Simulation summary

r2SCAN meta-GGA gives Sc2AuN (Cmcm) a heat of formation of -1.4 eV per atom.
r2SCAN meta-GGA predicts that MgAl2O4 (Cm) has a heat of formation of -3.2 eV per atom. Measurements on MgAl2O4 (spinel, Fd-3m) find a formation enthalpy of -2299.9 kJ/mol.
r2SCAN+rVV10 predicts that KBa2USe5 (Immm) has a heat of formation of -1.8 eV per atom.
r2SCAN meta-GGA gives PtAg6Au12 (R-3) a heat of formation of 0.0 eV per atom.
r2SCAN+rVV10 predicts that C14H13F3O5 (P-1) has a heat of formation of -0.5 eV per atom.
r2SCAN meta-GGA predicts that WMoRu6 (P-6m2) has a heat of formation of -0.1 eV per atom.
r2SCAN meta-GGA gives MgAu2In2 (Pmmn) a heat of formation of -0.4 eV per atom.
r2SCAN meta-GGA predicts that Na6AlF12 (R-3) has a heat of formation of -2.7 eV per atom.
r2SCAN meta-GGA predicts that RhPdAuSn (Pmmm) has a heat of formation of -0.3 eV per atom.
r2SCAN meta-GGA gives Ti3MnPd12 (P4/mmm) a heat of formation of -0.6 eV per atom.
r2SCAN meta-GGA gives Y3Rh4Si4 (Immm) a heat of formation of -1.1 eV per atom.
r2SCAN+rVV10 gives Ag4Sb3Te8 (C2/m) a heat of formation of 0.0 eV per atom.
r2SCAN+U predicts that Li3Co3(PO4)4 (P1) has a heat of formation of -2.1 eV per atom.
r2SCAN meta-GGA predicts that Ba2Au3Ga6 (P-62m) has a heat of formation of -0.5 eV per atom.
r2SCAN+U predicts that Co2GeO3 (P-1) has a heat of formation of -1.1 eV per atom.
r2SCAN+rVV10 gives Cu3PdCl8 (C2/m) a heat of formation of -0.8 eV per atom.
r2SCAN meta-GGA predicts that Y4Ta2Si3C3 (C2/c) has a heat of formation of -0.7 eV per atom.
r2SCAN meta-GGA gives SrMgZn2Ga (Imm2) a heat of formation of -0.3 eV per atom.
r2SCAN meta-GGA predicts that CsKBiO3 (C2/c) has a heat of formation of -1.4 eV per atom.
r2SCAN meta-GGA predicts that Pd2Si (Pnma) has a heat of formation of -0.7 eV per atom. As measured, Pd2Si (P-62m) has a formation enthalpy of -240 kJ/mol (298 K).
r2SCAN meta-GGA gives type-d KCuF3 a heat of formation of -2.4 eV per atom.
r2SCAN meta-GGA gives Rb2TlSbO4 (I-4) a heat of formation of -1.4 eV per atom.
r2SCAN meta-GGA predicts that Y2IrSb (Amm2) has a heat of formation of -1.0 eV per atom.
r2SCAN meta-GGA predicts that LaNiIr (Imma) has a heat of formation of -0.6 eV per atom.
r2SCAN+U predicts that Na4PuO4(OH)3·2H2O (P-1) has a heat of formation of -1.7 eV per atom.
r2SCAN meta-GGA predicts that Ag2Zn3Al (C2/c) has a heat of formation of 0.0 eV per atom.
r2SCAN meta-GGA gives Hf2Ta3Ir (P63/mmc) a heat of formation of -0.4 eV per atom.
r2SCAN meta-GGA predicts that ScTi5In2 (Amm2) has a heat of formation of -0.2 eV per atom.
r2SCAN meta-GGA predicts that Gd2Au5Al10Si2 (I4/mmm) has a heat of formation of -0.6 eV per atom.
r2SCAN meta-GGA gives Mg3Co4Si4 (I-43m) a heat of formation of -0.3 eV per atom.
r2SCAN+rVV10 gives RbTl2LaCl6 (R3) a heat of formation of -2.0 eV per atom.
r2SCAN+U gives Mn2GaO4 (P4122) a heat of formation of -2.1 eV per atom.